## SiO2(101) surface (α-cristobalite) bearing 4.9 OH/nm² as single silanols, reaction O-SiMe3* + InMe3 → O-InMe2* + SiMe4 (inhibitor's displacement; following O-H* + SiMe3(NMe2) → O-SiMe3* + HNMe2; the grafted Si is bonded to one O of the surface), 1.63 nm² cell
transition-state theory on rev-vdW-DF2//r2SCAN+rVV10 results
remark: not checked against measurements
log10 of the rate constant in s⁻¹ from the adsorbed state at 100 °C: -15.7
log10 of the rate constant in s⁻¹ from the adsorbed state at 200 °C: -9.8
log10 of the rate constant in s⁻¹ from the adsorbed state at 300 °C: -5.8
log10 of the rate constant in s⁻¹ from the adsorbed state at 400 °C: -3.1

## Si(111) surface with every top-layer Si atom singly H-terminated, reaction Si-H* + HfCl4 → Si-HfCl3* + HCl (ligand exchange on a hydrogen-ended surface), 1.15 nm² cell
transition-state theory on r2SCAN+rVV10 results
remark: not checked against measurements
log10 of the rate constant in s⁻¹ from the adsorbed state at 300 °C: -5.0
log10 of the rate constant in s⁻¹ from the adsorbed state at 400 °C: -2.3

## H-covered GaN(000-1) surface, reaction Mg(C5H5)2(g) + H* → MgC5H5* + C5H6(g) (exchange with a surface group; the molecule's C atom bonds to the surface group's H atom, and the rest of the molecule stays on the surface) at a surface N atom, H on three top atoms in four, 1.05 nm² cell
transition-state theory on HSE06-D3(BJ)//r2SCAN+rVV10 results
remark: not checked against measurements; a lower path may exist
log10 k (s⁻¹) for barrier crossing starting from an intermediate, 700 °C: 4.7
log10 k (s⁻¹) for barrier crossing starting from an intermediate, 900 °C: 6.0
log10 k (s⁻¹) for barrier crossing starting from an intermediate, 1100 °C: 6.9

## clean silicon (001) 2×1 surface under an equibiaxial in-plane strain of +1.5%, reaction C (adatom) + Si (top layer) → C (top layer) + Si (adatom) (an adatom's exchange into the top layer), 2.44 nm² cell
transition-state theory on r2SCAN+rVV10 results
remark: not checked against measurements; a bare dimer is flat rather than buckled in some state; on this stretched face a flat dimer may be lower
log10 of the rate constant in s⁻¹ from the start of the path at 400 °C: 5.6
log10 of the rate constant in s⁻¹ from the start of the path at 600 °C: 7.3
log10 of the rate constant in s⁻¹ from the start of the path at 800 °C: 8.4
log10 of the rate constant in s⁻¹ from the start of the path at 1000 °C: 9.2

## H-covered Si(001)-(2×1) whose reaction site has one P atom directly underneath, reaction Ge2H6(g) + H* → GeH3* + GeH4(g) (exchange with a surface group; the two bonds swap partners) at a surface Si atom, 2.36 nm² cell
transition-state theory on HSE06-D3(BJ)//r2SCAN+rVV10 results
remark: not checked against measurements; a lower path may exist; its electronic state is in doubt
log10 of the rate constant in s⁻¹ from the adsorbed state at 800 °C: 4.7
log10 of the rate constant in s⁻¹ from the adsorbed state at 1000 °C: 6.2

## Si(110) (rest of the surface covered with H), reaction Si2H5* + H* → SiH2* + SiH4(g) (elimination from an adsorbed fragment; the group's SiH3 leaves with the other site's H, and its Si atom bonds to that site) at two bonded surface atoms (Ge-Si2H5 and Ge-H), 1.25 nm² cell
transition-state theory on HSE06-D3(BJ)//r2SCAN+rVV10 results
remark: not checked against measurements; a lower path may exist
log10 of the barrier-crossing rate constant (k in s⁻¹) at 400 °C: -5.3
log10 of the barrier-crossing rate constant (k in s⁻¹) at 600 °C: -0.9
log10 of the barrier-crossing rate constant (k in s⁻¹) at 800 °C: 1.9
log10 of the barrier-crossing rate constant (k in s⁻¹) at 1000 °C: 3.8

## otherwise clean Ge(111)-2x2 adatom structure, reaction Cl* + H* → HCl(g) (recombinative desorption) at an adatom and the nearest rest atom (Ge-Cl and Ge-H), 1.66 nm² cell
transition-state theory on RPBE//r2SCAN+rVV10 results
remark: r2SCAN+rVV10 missed its lab check on barriers; the products lie above the transition state
log10(k/s⁻¹) at 300 °C: 3.6
log10(k/s⁻¹) at 400 °C: 5.1
log10(k/s⁻¹) at 500 °C: 6.2

## (0001) surface of β-Si3N4 terminated by NH2 (6.0 nm⁻²) and NH (6.0 nm⁻²), etch step (*N)2(*NH)Si(OCH3) + HF(g) + H2O(g) → (*N)2SiF(OCH3)···*NH2 + H2O(g) (HF adding across the Si-N back bond (to *NH), with H2O as the proton's relay), 1.50 nm² cell
transition-state theory on rev-vdW-DF2//r2SCAN+rVV10 results
remark: r2SCAN+rVV10 missed its lab check on barriers; the products lie above the transition state
log10 of the rate constant in s⁻¹ for reaction from the adsorbed state at 25 °C: -6.7
log10 of the rate constant in s⁻¹ for reaction from the adsorbed state at 250 °C: 1.4
log10 of the rate constant in s⁻¹ for reaction from the adsorbed state at 600 °C: 5.6